{"compound": "rock-salt ScN", "space_group": "Fm-3m", "system": "biaxial ε∥ = +1%, (001) plane", "method": "PBEsol", "density of electronic states g(E) within roughly 0.2 eV on either side of the Fermi level [states/eV per atom]": 0.030, "energy relative to the unstrained structure [meV/atom]": 3.045, "direction-averaged in-plane stress σip (positive for tension) [GPa]": 4.497}